Calculated properties

4H-SiC (P63mc) doped with 3.8×10²⁰ cm⁻³ Bi (0.781% of the C sublattice), periodic array of neutral dopants, site beside 4 Si (hexagonal), at the undoped r2SCAN lattice, site symmetry 3m, no spin-orbit coupling | LAK on r2SCAN geometries (remark: not checked against measurements; another form is close in energy, and other methods may prefer it; its carriers are neither clearly free nor bound) | computed average energy of the spin-majority Bi p gap state, referenced to the valence-band maximum: 0.38 eV | computed majority-spin Bi p in-gap band minimum relative to the VBM: 0.15 eV | computed maximum energy of the majority-spin Bi p-derived gap states above the VBM: 0.67 eV | filling fraction of the majority-spin Bi p impurity level within the gap: 100 % | share on Bi of the majority-spin Bi p level in the gap: 28 %